{"formula": "the reaction RuO(C6H6)* → Ru(C6H6)* + O* on Ru(10-11)", "xc": "harmonic transition-state theory on RPBE//rev-vdW-DF2", "remark": "an adsorbate's ring lies on the surface, and has nearly left its metal; close to its periodic image, so may depend on the cell's size", "log10 of the backward rate constant in s⁻¹ (300 °C, per site at unit coverages)": 9.1}
{"formula": "the reaction Mo(PF3)6* → Mo(PF3)5* + PF3* on Mo(110) precovered with 4.6 N per nm²", "case": "1.75 nm² cell", "xc": "harmonic transition-state theory on r²SCAN+rVV10//rev-vdW-DF2", "remark": "the same calculation in rev-vdW-DF2 missed its lab check on clean surfaces' barriers; the layer rearranges into a higher form than its reference, and a lower one may exist; an adsorbed state may be short-lived; the search may have missed a lower arrangement of the layer; only an estimate, as no saddle converged", "log10 of the backward rate constant in s⁻¹ (300 °C, per site at unit coverages)": -27.6}
{"formula": "the reaction Si2H6* → 2 SiH3* on Rh(211) precovered with 5.6 Cl per nm²", "case": "1.07 nm² cell", "xc": "harmonic transition-state theory on r²SCAN+rVV10//rev-vdW-DF2", "remark": "the same calculation in rev-vdW-DF2 missed its lab check on clean surfaces' barriers; an adsorbed state may be short-lived; the path may rise further; only an estimate, as no saddle converged; the slab's lower magnetic state isn't used", "log10 of the backward rate constant in s⁻¹ (300 °C, per site at unit coverages)": -29.9}
{"formula": "the reaction NiCp2* → Ni(cyclo[CCHCHCHCH])(Cp)* + H* on Ni-terminated δ-Ni2Si(100) (axes b < a < c)", "xc": "harmonic transition-state theory on r²SCAN+rVV10//rev-vdW-DF2", "remark": "the same calculation in rev-vdW-DF2 missed its lab check on barriers; an adsorbate's ring lies on the surface, and has nearly left its metal", "log10 of the backward rate constant in s⁻¹ (300 °C, per site at unit coverages)": -17.2}